Calculated properties

## hydroxylated m-HfO2(-111), OH_t = 2.3 nm⁻² and OH_br = 2.3 nm⁻² (t = terminal, br = bridging), reaction O-H* + Si2Cl6 → O-Si(SiCl3)Cl2* + HCl (first ligand exchange; SiCl3 = trichlorosilyl), 1.31 nm² cell
RPBE//r²SCAN+rVV10 results
remark: r2SCAN+rVV10 missed its lab check on barriers; a higher saddle may lie on the way; the saddle may be that of another motion
activation barrier (from an intermediate): 0.76 eV
transition-state energy (relative to the separated reactants): 0.75 eV
reverse barrier (from an intermediate): 1.44 eV
overall barrier (largest rise from any state to a later one, desorption included): 0.76 eV

## α-cristobalite SiO2(101) with 4.9 F per nm², ligand transfer F* + SiCl4 → Cl* + SiFCl3, which hands Cl to a top Si atom (originally bonded to 3 O and 1 F), 1.63 nm² cell
HSE06-D3(BJ)//r²SCAN+rVV10 results
remark: r2SCAN+rVV10 missed its lab check on barriers
activation barrier (from the adsorbed state): 2.14 eV
transition-state energy (relative to the separated reactants): 1.72 eV
reverse barrier (from the adsorbed products): 2.18 eV
overall barrier (largest rise from any state to a later one, desorption included): 2.14 eV

## OH-passivated 4H-SiC(0001) (one Si–OH bond per topmost Si), reaction Mo(CO)6 → Mo(CO)5* + CO, 0.98 nm² cell
r²SCAN+rVV10 results
remark: this method missed its lab check on barriers; on the hexagonally stacked one of this polytype's two terraces
activation barrier (from the adsorbed state): 1.49 eV
transition-state energy (relative to the separated reactants): 1.07 eV

## (0001) surface of β-Si3N4 with 6.0 NH2 nm⁻² and 6.0 NH nm⁻², etch step (*N)2(*NH)SiF + H2O(g) + H2O(g) → (*N)2SiF(OH)···*NH2 + H2O(g) (H2O adding across the Si-N back bond (to *NH), with a second H2O as the proton's relay), 1.50 nm² cell
r²SCAN+rVV10 results
remark: this method missed its lab check on barriers; a lower path may exist
activation barrier (from the adsorbed state): 1.67 eV
transition-state energy (relative to the separated reactants): 0.67 eV
reverse barrier (from the adsorbed products): 0.60 eV

## amorphous TiO2 with 4.1×10¹⁴ OH/cm², reaction HfCl4 → HfCl3* + Cl*, 1.46 nm² cell
rev-vdW-DF2//r²SCAN+rVV10 results
remark: r2SCAN+rVV10 missed its lab check on barriers; one patch of a glass that a learned potential made
activation barrier (from the adsorbed state): 0.63 eV
transition-state energy (relative to the separated reactants): -1.11 eV

## MgF2(110), ligand transfer F* + Si(CH3)4 → CH3* + SiF(CH3)3, which hands CH3 to a top Mg atom (originally bonded to 5 F), 1.58 nm² cell
RPBE//r²SCAN+rVV10 results
remark: r2SCAN+rVV10 missed its lab check on barriers
activation barrier (from the adsorbed state): 2.64 eV
transition-state energy (relative to the separated reactants): 2.76 eV
reverse barrier (from the adsorbed products): 0.74 eV
overall barrier (largest rise from any state to a later one, desorption included): 2.76 eV

## Br-terminated Si(100)-(2×1), one Br per dimer atom, etch step (*Si)2(*SiBr)SiBr + HBr(g) → (*Si)(*SiBr)SiBr2 + *SiH (HBr breaking the Si-Si back bond), 1.18 nm² cell
ωB97M-V//r²SCAN+rVV10 results
remark: r2SCAN+rVV10 missed its lab check on barriers; a higher saddle may lie on the way; other bonds change too
activation barrier (from the adsorbed state): 2.21 eV
transition-state energy (relative to the separated reactants): 2.01 eV
overall barrier (largest rise from any state to a later one): 2.21 eV

## Si36N22C28H54 model of a-SiCN:H at 39 at% H, reaction Si-CH3 + HF → Si-F + CH4 of one molecule with one Si-CH3 bond, at the bond with the lowest transition state found
PBE0-D3(BJ) on r²SCAN+rVV10 geometries results
remark: barely checked against measurements; the glass is a bond-switching model; probably about 0.2 eV too low, to judge by coupled cluster on molecules
activation barrier (from the molecule's lowest state beside the bond): 1.85 eV

## Cu native-oxide surrogate, Cu2O(100) with 5.6 bridging OH per square nanometer, reaction HfI4 → HfI3* + I* (with one of the surface's OH pulled off it and onto the Hf in the product's settled form), 1.43 nm² cell
rev-vdW-DF2//r²SCAN+rVV10 results
remark: r2SCAN+rVV10 missed its lab check on barriers; a lower path may exist; includes a rearrangement of the surface; the saddle covers only part of the step
activation barrier (from the adsorbed state): 0.47 eV

## (001)-(2×1) surface of Si with a Ge surface layer one atom thick, clean away from the reaction site, reaction SiH3* → SiH2* + H* (decomposition of an adsorbed fragment; the group's H moves to a surface Ge atom that is three or more bonds from its site, and its Si atom bonds to a surface Ge atom that is two bonds from its site) at the two atoms of one dimer (Ge-SiH3 and Ge-H), 2.36 nm² cell
RPBE//r²SCAN+rVV10 results
remark: r2SCAN+rVV10 missed its lab check on barriers; a state with two lone dangling bonds may have a lower, spin-polarized form
activation barrier: 1.65 eV
reverse barrier: 1.08 eV

## Ge(111), with one Cl on each top Ge atom, etch step (*Ge)3GeCl + Cl(g) → (*Ge)2GeCl2 + *Ge• (Cl• breaking the Ge-Ge back bond), 1.25 nm² cell
RPBE//r²SCAN+rVV10 results
remark: r2SCAN+rVV10 missed its lab check on barriers; a barrierless path may exist; a lower path may exist; its electronic state is in doubt; semilocal DFT tends to lower or remove radicals' barriers; the saddle may be that of another motion
activation barrier (from an intermediate): 0.21 eV
reverse barrier (from an intermediate): 0.77 eV
overall barrier (largest rise from any state to a later one): 0.56 eV

## unpassivated, adsorbate-free Si(001) surface, 2×1, reaction GeH4(g) → GeH3* + H* (dissociative adsorption; GeH3 goes to the P atom and H to the Si atom) at the two atoms of one dimer (bare Si and bare P), 2.36 nm² cell
HSE06-D3(BJ)//r²SCAN+rVV10 results
remark: r2SCAN+rVV10 missed its lab check on barriers; its electronic state is in doubt
activation barrier (from the adsorbed state): 0.28 eV
transition-state energy (relative to the separated reactants): 0.11 eV
reverse barrier: 1.83 eV
overall barrier (largest rise from any state to a later one): 0.28 eV

## pristine amorphous Al2O3 surface, ligand transfer O* + SiF4 → O-SiF3* + F*, which hands F to a top Al atom (originally bonded to 3 O), 1.11 nm² cell
r²SCAN+rVV10 results
remark: not checked against measurements; one patch of a glass that a learned potential made; the saddle may be that of another motion
activation barrier (from the adsorbed state): 0.01 eV
transition-state energy (relative to the separated reactants): -2.13 eV
reverse barrier: 0.03 eV
overall barrier (largest rise from any state to a later one): 0.01 eV

## Si32C16O48H32 model of organosilicate glass (SiCOH) in which one bridge in four is CH2, reaction Si-C + HF → Si-F + H-C of one molecule with one Si-C bond, at the bond with the lowest transition state found
r²SCAN+rVV10 results
remark: barely checked against measurements; the glass is a bond-switching model; probably about 0.2 eV too low, to judge by coupled cluster on molecules
activation barrier (from the molecule's lowest state beside the bond): 1.60 eV

## Ru (0001) surface, no adsorbates, etch step Cl2(g) → 2 Cl (each on 3 Ru) (Cl2 breaking its Cl-Cl bond), 1.01 nm² cell
r²SCAN+rVV10 results
remark: not checked against measurements; no saddle was found
activation barrier (from the start of the path): 0.00 eV

## bare Mo(110) slab, reaction Ru(EtCp)2 → C14H17Ru* + H* (by C-H scission; Ru(EtCp)2 = bis(ethylcyclopentadienyl)ruthenium), 1.12 nm² cell
RPBE//r²SCAN+rVV10 results
remark: r2SCAN+rVV10 missed its lab check on barriers; crowded by its periodic images; the adsorbed molecule has a nearly broken bond
activation barrier (from the adsorbed state): 0.27 eV

## (2×1)-O/W(110) with 1/2 ML of O at 3-fold sites, reaction H2 → H* + H* (with one H going to the surface's O), 1.13 nm² cell
RPBE//r²SCAN+rVV10 results
remark: r2SCAN+rVV10 missed its lab check on barriers; a lower path may exist
activation barrier (from the adsorbed state): 1.15 eV
transition-state energy (relative to the separated reactants): 1.17 eV

## bare TiN(100) surface, reaction acetone → C3H6O* (in which its C bonds to the surface's N), 1.16 nm² cell
rev-vdW-DF2//r²SCAN+rVV10 results
remark: r2SCAN+rVV10 missed its lab check on barriers
activation barrier (from the adsorbed state): 0.59 eV
transition-state energy (relative to the separated reactants): -0.37 eV